Calculated properties

r2SCAN meta-GGA run on TiMo [#47], (1,1) superlattice finished: mean distance from Mo to its 11 nearest neighbours = 2.855 Å